{"compound": "[Mo(C₄H₃O₆)(OH)(H₂O)₂]⁰(aq)", "system": "octahedral, triplet, ligand bound by 1 alcohol O and 2 carboxyl O, protonated at alcohol O; ligand, in any protonation state: L-tartrate", "method": "ωB97M-V/SMD//B3LYP-D4 with no outer waters", "HOMO energy [eV]": -8.950, "LUMO energy (may be a diffuse state) [eV]": -0.496, "continuum solvation energy [kJ/mol]": -234.7, "dipole moment [D]": 19.24}
{"compound": "adsorbate-free Al(111) surface", "system": "ordered monolayer of the alkyne C14H26 (R-C≡CH → RCC* + ½ H2, R = dodecyl), 4.84 molecules per nm², 1 per cell", "method": "r²SCAN+rVV10 on rev-vdW-DF2 geometries", "remark": "this kind of calculation missed its lab check; such changes were mostly too negative; a thicker slab binds a little more weakly", "change in work function on coating [eV]": -1.57}
{"compound": "fluorinated α-Al2O3(0001), with 15.3 F per nm²", "system": "ligand transfer F* + Al(C2H5)3 → C2H5* + AlF(C2H5)2, which hands C2H5 to a top Al atom (originally bonded to 3 O and 3 F), 1.37 nm² cell", "method": "ωB97M-V//r²SCAN+rVV10", "remark": "r2SCAN+rVV10 missed its lab check on barriers; a surface atom is also pulled from its site; the product has a lower form", "overall barrier (largest rise from any state to a later one, desorption included) [eV]": 2.64}
{"compound": "decomposition of SiFCH₃* into SiCH₃* and F* over Ni/Si-terminated NiSi(010) (lattice constants ordered b < a < c)", "method": "optB88-vdW//rev-vdW-DF2", "remark": "not checked against measurements", "reaction energy (each species adsorbed separately) [eV]": -0.31}
{"compound": "amorphous In-Ga-Zn-O (In:Ga:Zn = 1:1:2)", "system": "Zn atom (bonded to 4 O; 2.52 Å from the defect) at an O vacancy holding two H (charge +2; as one H on metal and a hydroxyl; the missing O was bonded to 2 In and 2 Zn; nearest metals Zn at 1.9 Å, In at 2.2 Å, In at 2.5 Å, Zn at 2.6 Å and Ga at 3.3 Å)", "method": "LAK on r²SCAN geometries", "remark": "such values missed their lab check; a learned potential made the glass", "quadrupole coupling C_Q of ⁶⁷Zn [MHz]": 19.4}
{"compound": "reaction Hf(N(CH3)2)2(NH3)(Cp)* → Hf(N(CH3)2)2(Cp)* + NH3* on Hf/N-terminated HfN(100)", "method": "rev-vdW-DF2", "remark": "this method puts whole depositions too far uphill", "reaction energy (each species adsorbed separately) [eV]": -0.87}
{"compound": "glassy Zn₂SiO₄", "system": "reaction Si-O + NH3 → Si-NH2 + H-O of one molecule with one Si-O bond, at one 1.6 Å bond picked for a low transition state, with the attacked Si bonded to 4 O, and the leaving O to 1 Si and 1 Zn at an angle of 109° to the bond, at the transition state", "method": "r²SCAN+rVV10", "remark": "a learned potential made the glass; other bonds change too; leaves out any barrier to the bond's final parting", "Bader charge of the attacked Si [e]": 3.20, "Bader charge of the leaving O [e]": -1.47, "Bader charge of the molecule's N [e]": -1.36, "Bader charge of the transferred H [e]": 0.67}
{"compound": "N on O's site near the interface of amorphous Al2O3 on amorphous InGa3Zn2O8", "system": "6.3 Å into the amorphous InGa3Zn2O8 from interface 1, at a site bonded to 1 Ga + 2 In + 1 Zn", "method": "DFT (r2SCAN)", "remark": "one site in one model; includes a wider rearrangement of the stack; not converged with the cell's size; its depth differs with its charge; the same calculation in HSE06 missed its lab check", "effective correlation energy U (charge +1) [eV]": -0.08}
{"compound": "amorphous InGaO_x (In/Ga = 1/1)", "system": "O atom (bonded to 2 In and 1 Ga; 3.05 Å from the defect) at an O vacancy (charge 0; the missing O was bonded to 1 In and 2 Ga; nearest metals Ga at 1.5 Å, In at 1.6 Å, Ga at 2.6 Å, Ga at 3.3 Å and In at 3.4 Å)", "method": "DFT (r2SCAN)", "remark": "not checked against measurements; a learned potential made the glass; with the core hole its sign may differ", "initial-state O 1s binding-energy shift (relative to its element's mean in the defect-free film) [eV]": 0.15, "initial-state O 1s binding-energy shift (relative to the same atom without the defect) [eV]": -0.09}
{"compound": "beta-Ga2O3", "space_group": "C2/m", "system": "vacancy of Ga next to interstitial H, on the Ga site with 4 O neighbours at a mean 1.84 Å, net spin 2 μB at charge +2 and 1 μB at charge +1", "method": "hybrid DFT (HSE06)", "remark": "the same atoms are lower as another defect; the carrier changes its orbital on the way; one vibration describes it poorly; such barriers missed their lab check, and real ones can be far lower", "Marcus capture barrier (electron capture at charge +2) [eV]": 0.14}
{"compound": "TiO₂(101) (anatase, clean surface)", "system": "S atom (bonded to 2 H, and to Ti of the surface; donating 2 H bonds to O) of intact adsorbed H2S, coverage 0.86 per nm²", "method": "PBEsol ΔSCF on r²SCAN+rVV10 geometries", "remark": "its lab check passed, but had no case like this", "core-level S 2p3/2 binding energy (from the vacuum level of the adsorbate-free surface, calibrated to one measured line) [eV]": 169.18}
{"compound": "the gas-phase reaction Hf(MeCp)2(CH3)2 + cyclo[OSiH2OSiH2] → Hf(OSiH2OSiH2(cyclo[C(CH3)CHCHCHCH]))(MeCp)(CH3)2", "system": "second reactant: a molecular model of a siloxane ring of two Si; surface modeled: silica", "method": "transition-state theory with Eckart tunneling on r²SCAN-D4//ωB97X-D3(BJ)", "remark": "not checked against measurements; part of the path wasn't followed, so the barrier may be higher", "log10 of the rate constant in cm³ molecule⁻¹ s⁻¹ (100 °C, high-pressure limit)": -25.9, "log10 of the rate constant in cm³ molecule⁻¹ s⁻¹ (200 °C, high-pressure limit)": -23.7, "log10 of the rate constant in cm³ molecule⁻¹ s⁻¹ (300 °C, high-pressure limit)": -22.2, "log10 of the rate constant in cm³ molecule⁻¹ s⁻¹ (400 °C, high-pressure limit)": -21.1}
{"compound": "amorphous In-Ga-Zn-O (In:Ga:Zn = 5:1:3)", "system": "O atom (neighbours In at 2.07 Å (which has 5 O), In at 2.10 Å (5 O), In at 2.18 Å (5 O), In at 2.46 Å (6 O)), defect-free, quenched sample 5, 1 eV broadening, energy scale calibrated to ZnO's measured peak", "method": "r²SCAN with half a core hole", "remark": "such values missed their lab check; a learned potential made the glass", "onset of the O K-edge absorption (where the cross-section reaches 0.25 Mb) [eV]": 531.31, "centroid of the O K-edge absorption (over 528 to 548 eV) [eV]": 538.40, "peak energy of the O K-edge absorption (1st of 2 peaks) [eV]": 533.0, "peak energy of the O K-edge absorption (2nd of 2 peaks) [eV]": 537.5}
{"compound": "β-Si₃N₄(101̄0) (4.5 NH₂/nm², 4.5 NH/nm²)", "system": "reacted O2 (split into O (on Si) and H2NO (with NH2 from the slab, with no bond to the surface)), coverage 0.76 per nm²", "method": "r²SCAN on r²SCAN+rVV10 geometries", "remark": "other products may be lower", "shift of the vacuum level by the adsorbate (relative to the adsorbate-free surface) [eV]": 0.22}
{"compound": "Ge(111), with one H on each top Ge atom", "system": "recoil ejection of Ge from the surface, kick along the outward normal to the Ge atom, which has 4 Ge-Ge bonds to the surface and lies 2.34 Å below the highest atom, 1.25 nm² cell at 0 K", "method": "r²SCAN molecular dynamics", "remark": "this method missed its lab check on differences between elements' cohesive energies", "threshold recoil energy [eV]": 10.8, "ratio of the threshold recoil energy to the frozen-atom removal energy": 1.40}
{"compound": "hexagonal gallium nitride", "system": "complex of Be in an interstitial position and Fe incorporated on the Ga sublattice, charge +2, spin 5/2, about Cs symmetry, nucleus: Ga with 4 N at 1.94 to 1.96 Å, 3.22 Å from the atom with the most spin, mean of 2 alike", "method": "hybrid DFT (HSE06)", "quadrupole coupling eQVzz/h of ⁶⁹Ga [MHz]": 5.17, "field-gradient asymmetry η": 0.55, "net spin on the atom (in its Voronoi cell) [electrons]": 0.009, "net s spin on the atom (in its PAW sphere) [electrons]": 0.002, "net p spin on the atom (in its PAW sphere) [electrons]": 0.005, "net d spin on the atom (in its PAW sphere) [electrons]": 0.004}
{"compound": "a-InGaZnO₄ terminated by OH at an areal density of 6.9 nm⁻²", "system": "band of the bend of OH bonded to Ga and In (the 2nd highest in wavenumber of 4 such; one mode per cell) at the reacting site before the step O-H* + O-AlCl2* → (O)2AlCl* + HCl (earlier: AlCl3 monomer binds at O-H and loses Cl as HCl), 1.2 nm² cell", "method": "rev-vdW-DF2", "remark": "such values missed their lab check in r2SCAN+rVV10; one small patch, and a learned potential made the glass; other bonds also changed, which the equation doesn't show", "harmonic wavenumber [cm-1]": 944}
{"compound": "oxidation of the Ge–Ge bond in the germanium cluster model GeH₂(GeH₃)–GeH₃ by peracetic acid in aqueous solution", "system": "3 further explicit waters, etchant at 1 mol/L, one-step oxidation", "method": "r²SCAN-D4/SMD//B3LYP-D4", "remark": "this method missed its lab check; ωB97M-V's barriers for Ge and SiGe are far above those from measured etch rates", "Gibbs energy barrier at 25 °C (largest rise from the reactants or any minimum reached first) [kJ/mol]": 87.1, "log10 of the Eyring rate per bond in s⁻¹ (25 °C, 1 mol/L of etchant)": -2.5}
{"compound": "α-cristobalite SiO2(101) with 4.9 single silanols per nm²", "system": "band of the Si-O stretch of O bonded to Ru and Si (one mode per cell) at the reacting site before the step O-Ru(C5H5)* + HCOOH → O-Ru(O2CH)* + CpH (earlier: RuCp2 binds at O-H and loses Cp as CpH), 1.6 nm² cell", "method": "r²SCAN+rVV10", "mean length of the stretching bonds [Å]": 1.592, "Cartesian force constant between the bond's two atoms (along the bond) [eV/Å²]": 31.0, "share of the named motion in the band [%]": 76}
{"compound": "bare Ru(0001) slab", "system": "surface Ru atom (bonded to 9 Ru, and to O and Ru of the adsorbate; level with the adsorbate-free surface's top heavy atom) beside intact adsorbed Ru(acac)3, coverage 0.63 per nm²", "method": "r²SCAN+rVV10", "remark": "partly dissociated, with a bond stretched by over 18%", "shortest bond length Ru-Ru [Å]": 2.58, "longest bond length Ru-Ru [Å]": 2.83, "bond length Ru-O (to the adsorbate) [Å]": 2.12, "bond length Ru-Ru (to the adsorbate) [Å]": 2.62}
{"compound": "reaction Al(CH3CH(CH2)CH3)2(N(CH3)2)* → Al(CH3CH(CH2)CH3)(N(CH3)2)* + CH3CH(CH2)CH3* on Al-terminated D023-ZrAl3(110)", "method": "r²SCAN+rVV10//rev-vdW-DF2", "remark": "this method puts whole depositions too far uphill", "reaction energy (each species adsorbed separately) [eV]": -0.40}
{"compound": "oxidation of the In–P bond in the InP cluster model In(OH)₂(H₂O)-PH₂ by Br₂ in aqueous solution", "system": "3 further explicit waters, etchant at 1 mol/L, multistep oxidation", "method": "r²SCAN-D4/SMD//B3LYP-D4", "remark": "this method missed its lab check; the change with temperature is unreliable; rough, as its top isn't a saddle; the metal has fewer neighbors than in many solids, so may react far more easily than its film; the metal may hold too few waters; ωB97M-V's barriers on metals are below measured ones", "log10 of the Eyring rate per bond in s⁻¹ (80 °C, 1 mol/L of etchant)": 9.7}
{"compound": "reaction cyclo[CCHCHCHCHCH]* → cyclo[CCCHCHCHCH]* + H* on Ru/Si-terminated CsCl-type RuSi(110) precovered with 12.3 Si per nm²", "system": "0.97 nm² cell", "method": "harmonic transition-state theory on rev-vdW-DF2", "remark": "this method missed its lab check on clean surfaces' barriers; the barrier may be too high, as the path starts above the reactants' lowest state; the surface itself rearranges", "log10 of the backward rate constant in s⁻¹ (300 °C, per site at unit coverages)": 2.9}
{"compound": "amorphous InGaO_x (In/Ga = 1/5)", "system": "Ga atom (bonded to 5 O at 1.90 to 2.06 Å), defect-free, quenched sample 7", "method": "HSE06 on r²SCAN geometries", "remark": "such values missed their lab check; a learned potential made the glass", "quadrupole coupling C_Q of ⁷¹Ga [MHz]": 13.4}
{"compound": "amorphous GaZnO_x (Ga/Zn = 1/1)", "system": "Ga atom (neighbours O at 1.82, 1.93 and 1.95 Å; nearest metal Ga at 2.87 Å; 1.9 Å from the defect) with the most spin in its sphere at an O vacancy holding one H (charge 0; as H on metal; the missing O was bonded to 1 Ga and 3 Zn; nearest metals Zn at 1.8 Å, Zn at 1.9 Å, Ga at 1.9 Å, Ga at 2.9 Å and Zn at 3.0 Å)", "method": "HSE06 on r²SCAN geometries", "remark": "a learned potential made the glass; it may ionize in a larger cell; this form is never the stable one in HSE06", "net s spin on the atom (in its PAW sphere) [electrons]": 0.196, "net p spin on the atom (in its PAW sphere) [electrons]": 0.114, "net d spin on the atom (in its PAW sphere) [electrons]": 0.005}
{"compound": "AlN(10-10), with one F on each top Al and one H on each top N", "system": "O atom (bonded to Mo; one of 2 alike) of intact adsorbed MoO2Cl2, coverage 1.08 per nm²", "method": "PBEsol ΔSCF on r²SCAN+rVV10 geometries", "remark": "its lab check passed, but had no case like this", "core-level O 1s binding energy (from the vacuum level of the adsorbate-free surface, calibrated to one measured line) [eV]": 537.11}
{"compound": "Zr substituting for Al at the Σ5 (310)[001] symmetric tilt grain boundary in θ-CuAl₂", "system": "one solute atom per 0.91 nm²", "method": "DFT (r2SCAN)", "remark": "not checked against measurements", "Rice-Wang change in the work of separation per solute atom (negative if embrittling) (solute at its most stable site on either fracture surface) [eV]": 0.14, "change in the work of separation per area (solute at its most stable site on either fracture surface) [J/m²]": 0.02, "free-surface segregation energy from a substitutional site in bulk CuAl2 (negative if bound) (solute at its most stable site on either fracture surface) [eV]": -0.49}
{"compound": "the product complex of the gas-phase abstraction MoCp2Cl2 + H → MoCp2Cl + HCl", "system": "doublet", "method": "r²SCAN-D4//ωB97X-D3(BJ)", "remark": "not checked against measurements", "enthalpy at 298 K relative to the separated reactants [kJ/mol]": -166.7}
{"compound": "single Pt adatom at an A step (with a square microfacet) of Co(0001)", "method": "transition-state theory on RPBE", "remark": "the same calculation in r2SCAN+rVV10 missed its lab check on barriers", "rate per path of hopping on the terrace (25 °C) [s⁻¹]": 3.1e+09, "rate per path of hopping on the terrace (100 °C) [s⁻¹]": 1.1e+10, "rate per path of hopping on the terrace (250 °C) [s⁻¹]": 4.6e+10}
{"compound": "orthorhombic (Pca2_1) Hf₀.₅Zr₀.₅O₂(001) ferroelectric capacitor with O-terminated IrO₂(100) electrodes at zero bias", "system": "8 cation planes thick, ordered alloy, rutile IrO2 strained to fit the film, abrupt single-domain model, polarization counted from cubic fluorite, with 1/2 O added and 1/2 H added for each outermost cation at its top interface, at the bottom electrode", "method": "PBEsol on r²SCAN+rVV10 geometries", "remark": "the same calculation in r2SCAN+rVV10 missed its lab check; sensitive to spin; includes any change in the interface's bonding", "change in the electron barrier on polarization switching (pointing away from the electrode minus toward it) [eV]": 1.84}
{"compound": "Si–Si bond scission by HF₂⁻ in water for the silicon model cluster SiH₂(SiH₃)–SiH₃", "system": "6 further explicit waters, etchant at 1 mol/L, associative path", "method": "LC-ωPBE-D3(BJ)/SMD//B3LYP-D4", "remark": "this method missed its lab check; no saddle was found, so a constrained structure stands in for it", "Gibbs energy of the second transition state relative to the separated reactants (Si-Si breaks and H transfer, 25 °C) [kJ/mol]": 123.0, "Gibbs energy of the third transition state relative to the separated reactants (Si-F forms and H transfer, 25 °C) [kJ/mol]": 128.3}
{"compound": "a shorted capacitor of wurtzite AlN (0001) between Pt(111) electrodes", "system": "8 cation planes thick, fcc Pt strained to fit the film, abrupt single-domain model, with 1/3 N removed for each outermost cation at its top interface, polarized toward the top interface", "method": "PBEsol with a finer k-mesh on r²SCAN+rVV10 geometries", "remark": "not checked against measurements; an electrode reconstructed; an electrode reconstructed in the reference capacitor; includes any change in the interface's reconstruction", "energy change from the stoichiometric interface (relative to N2 at 0 K, uncorrected) [eV per N removed]": 2.92}